When CaNbOsGa (space group F-43m) is calculated with r2SCAN, the average electron effective mass is 0.19 m_0.

We ran rSCAN on Si2GeS6 (space group Fdd2) and found that its average electron effective mass is 0.94 m_0.

We ran r2SCAN on Cd₃Zn₂Se₂Te₃ (space group R3m) and found that its average electron effective mass is 0.10 m_0.

We ran r2SCAN on Ba₄AsSe₂Cl (space group P2/m) and found that its average electron effective mass is 0.42 m_0.

When Al₃As₃Si₃Se₂S (space group P31m) is calculated with rev-vdW-DF2 (remark: doubtful), the average electron effective mass is 0.44 m_0.

When Y2SnSe4 (space group C2/m) is calculated with PBEsol (remark: doubtful), the average electron effective mass is 0.34 m_0.

We ran r2SCAN on Ag₂ScGaSSe₃ (space group P1) and found that its average electron effective mass is 0.86 m_0.

We ran LDA on potassium hexafluoroosmate(V) (KOsF₆) (space group R3̄m) and found that its average electron effective mass is 3.36 m_0.

When LuScTa₂O₈ (space group C2) is calculated with r2SCAN (remark: doubtful), the average electron effective mass is 1.58 m_0.

When Sr₂In₂O₅ (space group P4/mmm) is calculated with r2SCAN, the average electron effective mass is 0.22 m_0.

When Ra₂MgSeO₆ (space group Fm3̄m) is calculated with MGGAC, the average electron effective mass is 0.31 m_0.

When SrPbCl₄ (space group R3̄m) (SL with (m, n) = (1, 1)) is calculated with LDA, the average electron effective mass is 0.71 m_0.